First-principles data

[SevenNet-0 (machine-learned potential)] Sc3Pd2 in P4/mmm, no. 123, (110) facet, film thickness 9.2 Å: surface energy σ = 0.91 J/m²
[GGA-PBEsol] Ti4AlGeN2 in P-6m2, no. 187: N(E) within ~0.2 eV of EF = 0.448 states/eV per atom, GH = 115.6 GPa, aggregate Young's modulus Y (VRH) = 284.0 GPa, c11 = 307.3 GPa, c12 = 94.27 GPa, c13 = 112.9 GPa
[GGA-PBEsol] CaCu2SiSe4 in I222: volume = 21.1 A^3/atom
[MEAM (force field)] Fe5Al2 in R-3m, no. 166: wavenumber of the lowest-lying optical phonon at the Brillouin zone centre (negative if imaginary) = 137.6 cm-1
[r2SCAN meta-GGA] Sc3Co8Sn in P3m1, no. 156, substitutional Fe impurity at the Co site (site 1 of 4), substituted fraction x = 1/24: N(E) within ~0.4 eV of EF = 0.853 states/eV per atom, spin polarization around the Fermi energy = -56.71 %, net spin magnetization integrated over the cell = 34.69 μB, maximum spin magnetic moment on a single atom = 2.768 μB
[MACE-MPA-0 (machine-learned potential)] MgSc4AgZn2 in R-3m, no. 166: wavenumber of the lowest-lying optical phonon at the Brillouin zone centre (negative if imaginary) = 60.09 cm-1
[GGA-PBEsol] ErCu2In in Fm-3m, no. 225: net spin moment = 0.67 Bohr magnetons per atom
[HSE06 hybrid DFT] Hf3ZrCo4Ni4Zn4 in P-43m (remark: doubtful: it includes the strain energy of another functional's geometry): ΔEf = -0.19 eV per atom
[optB88-vdW] CaCuSb in P63/mmc, neutral Sb vacancy, 24-atom cell, from the pure elements: formation enthalpy = 3.01 eV
[HISS] Sc2CoRuC4 in P-4m2, no. 115: N(E) within ~0.4 eV of EF = 0.337 states/eV per atom, mixing enthalpy with respect to P4/nmm ScRuC2 and P4/nmm ScCoC2 = -12.80 meV per atom
[r2SCAN meta-GGA] NbW2MoB4 in Amm2, no. 38: lattice parameter a = 6.204 Å, lattice constant b = 3.193 Å, c lattice constant = 8.550 Å
[HISS] RuIrCu, (101) surface slab, thickness ≈ 10 Å, Rh substituted for the outermost Cu: WF = 4.75 eV
[optB88-vdW] LaY6LuSi8 in Cm, no. 8 (remark: doubtful: it includes the strain energy of another functional's geometry): ΔEf = -0.79 eV per atom
[GGA-PBEsol] NbMo5PtAg in Pmm2, In substituting for Ag, 1 in 4: substitutional energy = -0.80 eV
[r2SCAN meta-GGA] InGa2As3 in Pmm2, neutral Ga vacancy (site 3 of 3), 24-atom cell: calculated largest gap near EF = 0.202 eV, calculated energy gap between occupied and unoccupied states = 0.000 eV
[MVS] CaNi4Ge6 in I-42m, (001) surface, 13.1 Å film: WF = 4.55 eV
[HISS] InSnSb in P63mc, (11-20) surface, 4.2 Å film (remark: doubtful): N(E) within ~0.2 eV of EF = 0.289 states/eV per atom
[r2SCAN meta-GGA] FePtNi2 in I4/mmm, no. 139, neutral Fe-site vacancy, relative to the pure elements, supercell of 32 atoms: formation enthalpy = 1.85 eV
[r2SCAN+rVV10] dicobalt germanide (Co2Ge) in P4/nmm, no. 129, (001) facet, film thickness 11.7 Å: surface energy σ = 1.43 J/m²
[r2SCAN meta-GGA] Mo3Ir in Pm-3n, no. 223, substitutional In impurity at the Ir site, substituted fraction x = 1/8: N(E) within ~0.4 eV of EF = 0.985 states/eV per atom
[PET-MAD-S 1.6 (machine-learned potential)] WMo9Ge4Si2 in P1, neutral Mo vacancy (site 5 of 8), 32-atom cell, from the pure elements: formation enthalpy = 1.50 eV
[DFT-LDA] ordered W0.5Mo0.5Se2 in R3m, no. 160, neutral Mo-site vacancy, relative to the pure elements, supercell of 24 atoms (remark: doubtful: it includes the strain energy of another functional's geometry): formation enthalpy = 5.20 eV
[SevenNet-0 (machine-learned potential)] In6NP5 in Pmm2, no. 25, substitutional Sn impurity at the In site (site 4 of 4), substituted fraction x = 1/12: substitutional energy = 0.32 eV
[TPSS] zinc-blende ZnS, substitutional Re impurity at the Zn site, doped with 25% rhenium (remark: doubtful: the moment doesn't fit the electron count, so bands are partly filled on this k-mesh): net spin magnetization integrated over the cell = 0.770 μB, maximum spin magnetic moment on a single atom = 0.300 μB